Computed values

Ca2Fe7O11 [C2/m], (11-1) surface, ending in O over FeO by r²SCAN => electron work function 4.74 eV
ordered AgInTe₁.₅S₀.₅ [#5], tellurium on the sulfur site, in the growth regime where the defect forms most readily by r2SCAN+rVV10 with HSE06 band edges => ΔH_f (E_F = E_VBM + E_g/2) -0.10 eV
Ru₂Si₃ [#60], neutral silicon vacancy defect, 8d (0.07, 0.21, 0.94), Si-rich chemical potentials by r²SCAN => defect formation enthalpy ΔH_f 3.27 eV
Fe₂TiSi [#225], iron vacancy defect, in the growth regime where the defect forms most readily by r2SCAN with HSE06 band edges (remark: further charges may be stable) => formation energy at the VBM for charge state -2 2.16 eV
ZrCl₄ [#13], (110)-oriented surface, top layer Cl, then Cl, from the bulk band edges by r2SCAN+rVV10 => electron affinity χ 4.39 eV
YPdGa [Pnma], neutral Ga vacancy, Ga-rich by r²SCAN => unrelaxed defect formation energy 2.19 eV, change in total magnetization 0.0 μB
Sr2SmSbO6 [P21/c], (10-1) surface, ending in O over O and O, from the bulk band edges by HSE06 (remark: 4f levels left out) => E_vac − E_VBM 6.83 eV
CsLuCdTe₃ [#63], (010)-oriented surface, top layer a half-occupied layer of Cs, then 2 Te, from the bulk band edges by r2SCAN+rVV10 => electron affinity χ 0.89 eV
MgCd3Se4 [P-43m], interstitial H by r2SCAN+rVV10 with HSE06 band edges => (+1/-1) CTL above the VBM 1.64 eV, (+1/-1) CTL below the CBM 0.40 eV
K2NiF4-type Ca2GeO4 [I4/mmm], interstitial Ge by r2SCAN with HSE06 band edges => (-1/-2) CTL above the VBM 4.05 eV, (-1/-2) CTL below the CBM 1.03 eV
Ba₂Ga₆O₁₁ [#58], barium vacancy defect, 4g site at (0.03, 0.15, 0) by r2SCAN with HSE06 band edges (remark: further charges may be stable) => PL FWHM (300 K, electron capture, initial charge -1) 0.67 eV
ordered Mg₀.₅Cd₀.₅Te [#26], cobalt-on-magnesium substitution by r2SCAN+rVV10 with HSE06 band edges => number of unpaired electrons (q = 0) 3, number of unpaired electrons (q = -1) 2
beta-V₂O₅ [#11], (10-2)-oriented surface, top layer a half-occupied layer of O, then O (out of VO), O, V, V (out of VO), a half-occupied layer of O and O, from the bulk band edges by HSE06 => electron affinity χ 6.99 eV [experimental value: V2O5 (Pmmn): electron affinity = 6.46 eV]
ordered Mg₀.₅Hg₀.₅O [#166], (11-26)-oriented surface, top layer O, then MgHg, from the bulk band edges by r²SCAN => electron affinity χ 4.64 eV
YBiTe₃ [#160] by r2SCAN+rVV10 => interlayer spacing in the crystal 10.45 Å, shortest interlayer contact 3.95 Å
orthorhombic-I HfO₂, hafnium interstitial by r2SCAN with HSE06 band edges (remark: further charges may be stable) => (+5/+4) CTL above the VBM 0.39 eV, (+5/+4) CTL below the CBM 5.58 eV, (+4/+3) CTL above the VBM 3.63 eV, (+4/+3) CTL below the CBM 2.33 eV, (+3/+1) CTL above the VBM 4.04 eV, (+3/+1) CTL below the CBM 1.93 eV
CsSmZnTe3 [Cmcm], (001) surface, ending in half a plane of CsZnTe over Te by r2SCAN+rVV10 (remark: 4f levels left out) => mean tensile surface stress (τ_11 + τ_22)/2 0.1 N/m
Au2O3 [Fdd2], interstitial O, in equilibrium with the phases into which the crystal would decompose by r2SCAN with HSE06 band edges => formation energy at the VBM for charge state +1 1.36 eV, formation energy at the VBM for charge state 0 1.73 eV
Sr₃IrO₆ [#14], (10-1)-oriented surface, top layer O, then O and O, from the bulk band edges by HSE06 => electron affinity χ 3.96 eV
Bi₂TeO₆ [#64], (001)-oriented surface, top layer a half-occupied layer of O, then O by r²SCAN => occupied surface-state energy relative to the VBM 0.22 eV, mean tensile surface stress (τ_11 + τ_22)/2 0.5 N/m
Nb₁₂WO₃₃ [#5], (10-1)-oriented surface, top layer O, then a half-occupied layer of Nb, a half-occupied layer of O, O (out of 3 O), a half-occupied layer of Nb, 2 O (out of 3 O), a half-occupied layer of O, a half-occupied layer of Nb and O, from the bulk band edges by r²SCAN => E_vac − E_VBM 6.68 eV
wollastonite-1A (CaSiO₃), (10-1)-oriented surface, top layer O (out of Ca₂O), then 2 Ca (out of Ca₂O) and O, from the bulk band edges by HSE06 => E_vac − E_VBM 6.79 eV
Ba2NiOsO6 [Fm-3m], (111) surface, ending in half a plane of Ni over BaO3 by r²SCAN => electron work function 3.44 eV
Ti₅NbO₁₂ [#12], (110)-oriented surface, top layer O, then O and 2 Ti by r²SCAN => outward relaxation of surface O atoms relative to the slab center 0.21 Å